At the r²SCAN shifted to the HSE06 gap level, Hf7SiO16 in P1, no. 1 shows a principal refractive index at 589 nm (43° from a) of 2.03, a RI at 589 nm (vibration direction 47° from b) of 2.08 and a RI at 589 nm (13° from the c axis) of 2.09.
According to r²SCAN+rVV10 shifted to the HSE06 gap, BaSn2Te3 in Pmc21 has a refractive index n_a at 589 nm of 4.35, a refractive index along the b axis at 589 nm of 4.60 and a refractive index along the c axis at 589 nm of 4.99.
At the r²SCAN+rVV10 shifted to the HSE06 gap level, Li2C2N8·2H2O in P-1 shows a principal refractive index at 589 nm (21° from a) of 1.46, a RI at 589 nm (42° from the c axis) of 1.80 and a RI at 589 nm (vibration direction 44° from b) of 1.87.
At the r²SCAN shifted to the HSE06 gap + spin-orbit coupling level, BiLa2Cs3Se6 in C2/m, no. 12 shows a refractive index along c* at a wavelength of 589 nm of 2.60, a refractive index along the b axis at 589 nm of 2.83 and a refractive index n_a at 589 nm of 2.84.
According to r²SCAN shifted to the HSE06 gap, WAlInO6 in P-31c, no. 163 has a refractive index perpendicular to the c axis at 589 nm of 2.22 and a refractive index along the c axis at 589 nm of 2.15.
At the r²SCAN+rVV10 shifted to the HSE06 gap level, PuAuCsS3 in Cmcm, no. 63 shows a refractive index n_a at 589 nm of 2.61, a refractive index along the b axis at 589 nm of 2.45 and a refractive index along the c axis at 589 nm of 2.56.
According to r²SCAN+rVV10 shifted to the HSE06 gap, Mg2GeTe4 in Pnma has a refractive index n_a at 589 nm of 3.30, a refractive index along the b axis at 589 nm of 3.20 and a refractive index along the c axis at 589 nm of 3.82.
At the r²SCAN+rVV10 shifted to the HSE06 gap level, InBiBa2S5 in Cmc2_1, no. 36 shows a refractive index n_a at 589 nm of 2.79, a refractive index along the b axis at 589 nm of 2.64 and a refractive index along the c axis at 589 nm of 2.69.
According to r²SCAN+rVV10 shifted to the HSE06 gap, K5HBr4 in I4/mmm, no. 139 has a refractive index perpendicular to the c axis at 589 nm of 1.64 and a refractive index along the c axis at 589 nm of 1.63.
At the r²SCAN+U+rVV10 shifted to the HSE06 gap level, NaTiI4 in P2/m shows a RI at 589 nm (39° from the c axis) of 2.20, a refractive index along the b axis at 589 nm of 2.33 and a principal refractive index at 589 nm (41° from a) of 2.49.
At the r²SCAN shifted to the HSE06 gap level, Zn4Yb8Ba5O21 in I4/m, no. 87 shows a refractive index perpendicular to the c axis at 589 nm of 1.95 and a refractive index along the c axis at 589 nm of 1.96.
At the r²SCAN+U shifted to the HSE06 gap level, CoCe2K2O6 in C2/m, no. 12 shows a refractive index along c* at a wavelength of 589 nm of 1.80, a refractive index along the b axis at 589 nm of 2.00 and a refractive index n_a at 589 nm of 2.04.
At the r²SCAN+U shifted to the HSE06 gap level, CrZnF5 in C2/c, no. 15 shows a RI at 589 nm (4° from the c axis) of 1.53, a refractive index along the b axis at 589 nm of 1.56 and an index of refraction at 589 nm approximately perpendicular to the bc-plane of 1.57.
At the r²SCAN shifted to the HSE06 gap level, PuOF2 in C2/c, no. 15 shows an index of refraction at 589 nm approximately perpendicular to the bc-plane of 1.74, a refractive index along the b axis at 589 nm of 2.04 and a RI at 589 nm (6° from the c axis) of 2.24.
At the r²SCAN+rVV10 shifted to the HSE06 gap level, AcO2H2I in P2_1/m, no. 11 shows an index of refraction at 589 nm approximately perpendicular to the bc-plane of 2.00, a refractive index along the b axis at 589 nm of 2.01 and a RI at 589 nm (9° from the c axis) of 2.05.
At the r²SCAN+rVV10 shifted to the HSE06 gap level, PtPbCl6 in R-3m, no. 166 shows a refractive index perpendicular to the c axis at 589 nm of 2.28 and a refractive index along the c axis at 589 nm of 2.52.